First-principles data

* NiAs-type BaO (P63/mmc): GGA-PBEsol a 3.746 Å, c-axis length 6.538 Å
* Ca2GeO4 (Fddd): GGA-PBEsol directionally averaged hole effective mass (harmonic mean) 1.559 m_e, G_H 43.06 GPa, Young's modulus E in the Hill approximation 112.7 GPa, VRH Poisson's ratio 0.309, polycrystalline P-wave velocity 6.465 km/s, v_t (polycrystal) 3.399 km/s
* Nb2CSb (R-3m), neutral Sb vacancy, 28-atom cell: r2SCAN meta-GGA DOS within ~0.4 eV of E_F 0.638 states/eV per atom
* tetragonal FeRh3Al2 (P4/mmm, #123): r2SCAN meta-GGA calculated energy gap 0.00 eV